With HSE06, we obtain for Al₇As₆GaP₂ (space group Pm) a mass per unit volume of 3.597 g cm⁻³, an average nearest-neighbour interatomic distance of 2.417 Å, a unit-cell edge length a of 6.887 Å, a b of 3.976 Å, a c lattice constant of 13.19 Å and a cell angle beta (conventional cell) of 100.0 deg.
With r2SCAN, we obtain for Mg₄Pd₂SrY (space group Amm2) a mass per unit volume of 4.322 g cm⁻³, an average nearest-neighbour interatomic distance of 2.834 Å, a unit-cell edge length a of 8.368 Å, a b of 4.221 Å, a c lattice constant of 10.59 Å and a Pd-site bond length averaged over the 9 nearest neighbours of 2.888 Å.
Calculations on CrLaSi (space group P4/nmm) with PBEsol yield a mass per unit volume of 5.899 g cm⁻³, an average nearest-neighbour interatomic distance of 2.663 Å, a unit-cell edge length a of 4.227 Å, a c lattice constant of 6.899 Å and a Cr-site bond length averaged over the 4 nearest neighbours of 2.459 Å.
Calculations on IrMnO₄ (space group C2/m) with rVV10 yield a mass per unit volume of 7.559 g cm⁻³, an average nearest-neighbour interatomic distance of 1.958 Å, a unit-cell edge length a of 10.03 Å, a b of 3.046 Å, a c lattice constant of 5.221 Å and a cell angle beta (conventional cell) of 121.0 deg.
With r2SCAN, we obtain for CoSbTe (space group Pmn21) a mass per unit volume of 8.176 g cm⁻³, an average nearest-neighbour interatomic distance of 2.532 Å, a unit-cell edge length a of 3.850 Å, a b of 5.236 Å, a c lattice constant of 6.212 Å and a Co-site bond length averaged over the 6 nearest neighbours of 2.551 Å. When CoSbTe (marcasite type, Pnnm) is measured, the density is 8.11 g/cm³ (298 K, X-ray density).
With r2SCAN, we obtain for CuInLi₂ (space group F4̄3m) a mass per unit volume of 5.166 g cm⁻³, an average nearest-neighbour interatomic distance of 2.718 Å, a unit-cell edge length a of 6.276 Å and a Cu-site bond length averaged over the 8 nearest neighbours of 2.718 Å.
With r2SCAN, we obtain for Al₇As₂N₃Sb₂ (space group P1) a mass per unit volume of 4.236 g cm⁻³, an average nearest-neighbour interatomic distance of 2.137 Å, a unit-cell edge length a of 6.322 Å, a b of 6.360 Å, a c lattice constant of 6.362 Å and a mean radius of the first coordination shell around the aluminum site of 2.101 Å.
Calculations on N₇Ru₅VZr (space group R3m) with r2SCAN yield a mass per unit volume of 8.616 g cm⁻³, an average nearest-neighbour interatomic distance of 2.038 Å, a unit-cell edge length a of 3.147 Å and a Ru-site bond length averaged over the 6 nearest neighbours of 2.194 Å.